Computed values

1. K2ZnO2 (Ibam, No. 72): r2SCAN+rVV10 formation energy per atom -1.52 eV atom⁻¹
2. Bi2CuO4Br (P4/mbm, No. 127): r2SCAN+rVV10 formation energy per atom -1.07 eV atom⁻¹
3. Th2CoNi (Amm2, No. 38): r2SCAN formation energy per atom -0.28 eV atom⁻¹
4. BaTl (Pm-3m, No. 221): r2SCAN formation energy per atom -0.51 eV atom⁻¹
5. YbMgSc2O5 (Cmcm, No. 63): PBE formation energy per atom -3.18 eV atom⁻¹
6. InCrO3 (R3c, No. 161): PBEsol formation energy per atom -1.75 eV atom⁻¹
7. Ba3BiO3Br3 (R3m, No. 160): HSEsol formation energy per atom -2.34 eV atom⁻¹
8. YAuPb (F-43m): r2SCAN formation energy per atom -0.82 eV atom⁻¹
9. Sr2MnO3Cl (P4/nmm, No. 129): r2SCAN formation energy per atom -2.75 eV atom⁻¹
10. La3Cr2Ta2O12 (P1): PBE formation energy per atom -2.86 eV atom⁻¹
11. Ba2CdBi2 (Ibam): PBE formation energy per atom -0.78 eV atom⁻¹
12. Ca2Ni3O6 (C2/m, No. 12): r2SCAN formation energy per atom -1.82 eV atom⁻¹
13. Rb2CrCl4 (Cmce, No. 64): PBE formation energy per atom -1.60 eV atom⁻¹
14. HB3O5 (P21/c): r2SCAN formation energy per atom -2.29 eV atom⁻¹
15. CsHfF5 (P4/mmm, No. 123): PBE0 formation energy per atom -3.71 eV atom⁻¹
16. LuYH4 (P4/mmm, No. 123): r2SCAN formation energy per atom -0.78 eV atom⁻¹
17. Cd2Ni3O5 (R-3m, No. 166): r2SCAN+U formation energy per atom -1.21 eV atom⁻¹
18. LiPt2Se3 (R-3m, No. 166): r2SCAN formation energy per atom -0.62 eV atom⁻¹
19. LiMgF3 (R-3, No. 148): PBE0 formation energy per atom -3.42 eV atom⁻¹
20. AgMgF5 (Imma, No. 74): r2SCAN formation energy per atom -2.26 eV atom⁻¹
21. CsAu2F7 (C2/c, No. 15): r2SCAN formation energy per atom -1.60 eV atom⁻¹
22. GdIr5B3 (Pm, No. 6): r2SCAN formation energy per atom -0.45 eV atom⁻¹
23. CdZnCl4 (Imma, No. 74): r2SCAN+rVV10 formation energy per atom -1.41 eV atom⁻¹
24. RbPd2Pb (R-3m, No. 166): r2SCAN formation energy per atom -0.24 eV atom⁻¹
25. PH3F2 (P63/mmc): r2SCAN+D4 formation energy per atom -1.15 eV atom⁻¹
26. LaCl3 (P6_3/mmc, No. 194): r2SCAN+rVV10 formation energy per atom -2.64 eV atom⁻¹ [measured: LaCl3 (P63/m): formation enthalpy = -263.6 kcal/mol, or -2.858 eV/atom (298 K)]
27. CsSrCl3 (Imma): r2SCAN formation energy per atom -2.63 eV atom⁻¹
28. Rb4Fe10O17 (R3): r2SCAN formation energy per atom -1.69 eV atom⁻¹
29. Cs3Na2Os2O11 (P1, No. 1): r2SCAN formation energy per atom -1.42 eV atom⁻¹
30. FeGa2O4 (Fd-3m): r2SCAN+rVV10 formation energy per atom -1.91 eV atom⁻¹
31. NH4HPCl3 (P2_1, No. 4): r2SCAN+D4 formation energy per atom -0.63 eV atom⁻¹
32. MgFe2F6 (P-1, No. 2): r2SCAN+U formation energy per atom -2.96 eV atom⁻¹